Simulation summary

When the gas-phase dissociative ionization e⁻ + InCl3(NHMe2) → InCl3⁺ + HNMe2 + 2 e⁻ is calculated with B2GP-PLYP-D3(BJ)//ωB97X-D3(BJ) (remark: not checked against measurements), the thermochemical threshold energy at 0 K is 12.57 eV.
When a suspended (10-10)-oriented film, 0.56 nm in thickness, of hexagonal palladium silicide (Pd2Si) [P-62m] (slab of 7 atomic planes cleaved to leave Pd 0.34 Å above the underlying Si plane on each face, conduction along [0001] at 300 K) is calculated with PBEsol on rescaled r2SCAN geometries (remark: not checked against measurements), the ballistic conductance per width (Fermi level shifted by -0.2 eV) is 3.28 G₀/nm, the ballistic conductance per width (Fermi level shifted by -0.1 eV) is 3.24 G₀/nm, the ballistic conductance per width (Fermi level shifted by +0.1 eV) is 2.29 G₀/nm and the ballistic conductance per width (Fermi level shifted by +0.2 eV) is 2.27 G₀/nm.
When B-doped ferromagnetic Co(0001) (one Co site substituted, 4.0 Å below the surface) is calculated with rev-vdW-DF2, the height of B above the clean surface's top atoms is -4.03 Å, the displacement of B from the lattice site is 0.06 Å, the distance from B to the nearest Co is 2.34 Å, the Bader charge of B is -0.34 e, the change in the slab's magnetic moment is -2.7 μB and the largest displacement of a host atom is 0.10 Å.
We ran RPBE on a single Ni adatom on the bare W termination of WC(0001) (before reaction with the surface) (remark: the same calculation in r2SCAN+rVV10 missed its lab check) and found that its binding energy against the free atom (positive if bound) is 4.11 eV.